Computed values

C$_{i}$ diffusion in hexagonal Zr in P6$_3$/mmc, No. 194 was studied in RPBE on rescaled r2SCAN geometries (remark: the same calculation in r2SCAN missed its lab check on diffusivities), where its classical (001) in-plane migration barrier (no ZPE) equals 2.15 eV and its diffusion barrier in the (001) plane with r2SCAN zero-point correction equals 2.11 eV.

The reaction O-H* + TaCl5 → O-TaCl4* + HCl (first ligand exchange) on hydroxylated ZrO$_2$ (monoclinic) ($\bar{1}$11), 4.5 bridging OH/nm^2 (1.33 nm² surface cell) was studied in r2SCAN+rVV10 (remark: the saddle covers only part of the step), where its ΔE$_{ZPE}$ of the TS with respect to the separated reactants equals -0.06 eV.

Within rev-vdW-DF2, the Rh(211) surface step O$_3$(a) → O$_2$(a) + O(a) (1.7 MeCp/nm² preadsorbed) (surface cell area 1.78 nm²) (remark: this method missed its lab check on clean surfaces' barriers; the layer has a lower arrangement that the search missed; no saddle was found on the path) is found to have an E$_{max}$ of the proposed path vs. gas-phase reactant of -3.23 eV.

amorphous gallium zinc oxide (1:1 Ga:Zn) with one O replaced by F (charge -1, as a fluoride ion, with two electrons trapped near it, with F bonded to Zn at 2.03 Å, Ga at 2.11 Å, Ga at 2.27 Å) was studied in DFT-r2SCAN (remark: a learned potential made the glass; the ion has left its site, so it's more like an interstitial near a neutral vacancy), where its highest defect-mode frequency in the harmonic, fixed-host approximation equals 350 cm-1 and its Bader charge q$_{Bader}$ of that F equals -0.81 e.

Within PBEsol ΔSCF on r2SCAN geometries, B substituting for Al adjacent to Sc substituting for Al (BAl–ScAl) in w-AlN (charge 0, atom: B with 4 N at 1.62 to 1.72 Å, part of the defect) (remark: such values missed their lab check, which had only other elements) is found to have a B 1s XPS chemical shift vs. B on the Al site (q = 0) of -0.08 eV.

Within r2SCAN+rVV10, the band of the Hf-Cl stretch of Cl bonded to Hf (one mode per cell) at the reacting site after the step HfCl4 → HfCl3* + Cl* on clean GaN(10$\bar{1}$0) (cell area 1.0 nm²) (remark: the product may have lower forms) is found to have a d$_{avg}$ of the bonds involved in the stretching mode of 2.307 angstrom and a k$_∥$ (Cartesian, interatomic, along the bond) of 15.6 eV/Å².

An O atom (bonded to 2 In and 2 Zn; 3.78 Å from the defect) at interstitial H (charge -1; as a hydroxyl; nearest metals Zn at 2.2 Å, In at 2.5 Å, Zn at 2.5 Å, Zn at 2.6 Å and Zn at 2.7 Å) in amorphous oxide of In and Zn in the atomic ratio 1:2 was studied in LAK on r2SCAN geometries (remark: such values missed their lab check; a learned potential made the glass; it may ionize in a larger cell; metals trap two of the electrons, and in HSE06 such forms are almost never as stable as charge +1; includes a lasting rearrangement of the glass; the sign means little, as η is near 1), where its ¹⁷O QCC (C_Q) equals 2.13 MHz.

An O atom (bonded to C; one of 2 alike) of intact adsorbed CoCp(CO)2 on dried a-SiO$_2$ with strained, exposed Si atoms and 1.4 free OH groups per nm² (areal coverage of 0.69 per square nanometer) was studied in r2SCAN+rVV10 (remark: one small patch, and a learned potential made the glass; the surface is metastable, as it has a lower form; at best metastable, as a reacted form is lower), where its bond distance R(O–C) equals 1.14 angstrom and its height z (z = 0 at the top heavy atom of the adsorbate-free surface) equals 0.3 angstrom.

Within DD-PBE0, F on O's site in amorphous In-Ga-Zn oxide (In:Ga:Zn = 2:1:3) (at an O site originally bonded to Ga at 1.84 Å, Zn at 2.00 Å, Ga at 2.15 Å, In at 2.18 Å) (remark: a learned potential made the glass; not checked against measurements; one site in one model) is found to have a Fermi level, counted upwards from the conduction band minimum, at which the ion takes two electrons and parts into a neutral O vacancy and a distant ion (charge +1) of 0.20 eV.

a capacitor at V = 0 (film: wurtzite Al$_{0.67}$Sc$_{0.33}$N (0001), both electrodes: TiN (111) with Ti termination) (8 cation planes thick, ordered alloy with zigzag chains of the rarer cation, rock-salt TiN strained to fit the film, abrupt single-domain model, with Al in place of all the outermost cations at its top interface, polarized away from the top interface) was studied in TASK on r2SCAN+rVV10 geometries (remark: the same calculation in HSE06 missed its lab check; the electrode is strained by up to 5.6%), where its conduction-band offset from the electrode Fermi level (P away from the interface) equals 1.02 eV, its electron Schottky barrier height with polarization pointing toward the interface equals 2.14 eV, its hole Schottky barrier height with polarization pointing away from the interface equals 3.12 eV and its hole barrier Φ$_h$ at the interface with positive bound polarization charge equals 2.00 eV.

Within DFT-r2SCAN, ZrN in Fm-3m (under a constant hydrostatic pressure of 4 GPa, in tension along [111], other stresses relaxed, stress and strain counted from the hydrostatic state) (remark: past the first instability in r2SCAN) is found to have a lateral strain normal to both the tensile axis and [1$\bar{1}$0] at 22.5% elongation of -4.1 %, a lateral strain normal to both the tensile axis and [1$\bar{1}$0] at 25% elongation of -4.3 %, a lateral strain normal to both the tensile axis and [1$\bar{1}$0] at 27.5% elongation of -4.4 %, a lateral strain normal to both the tensile axis and [1$\bar{1}$0] at 30% elongation of -4.5 %, a lateral strain normal to both the tensile axis and [1$\bar{1}$0] at 32.5% elongation of -4.6 % and a lateral strain normal to both the tensile axis and [1$\bar{1}$0] at 35% elongation of -4.7 %.

interstitial H near the interface of Si$_3$N$_4$ on the polar faces of GaN (in a-Si$_3$N$_4$, 1.0 Å from interface 1 with the Ga face (0001) of GaN, relaxed with 1 N bond(s) at charge +1 and 1 Si bond(s) at charge -1) was studied in TASK (remark: one site in one model; a metastable level in HSE06; the defect moves or rebonds away from this site; the same calculation in HSE06 missed its lab check), where its ε(0/-1) − E$_{VBM}$, GaN equals 0.79 eV.